Q: What does binary-encounter-Bethe (BEB) theory on Hartree-Fock orbitals with an ωB97M-V threshold give for gaseous Ni(CO)2(PF3) (name: dicarbonyl(trifluorophosphine)nickel) (remark: not checked against measurements; its ionization threshold is unsure; Hartree-Fock's electronic state may differ from DFT's)?
A: The maximum total ionisation cross section by electron impact is 13.0 Å² and the electron ionization (EI) cross-section peak energy is 116 eV.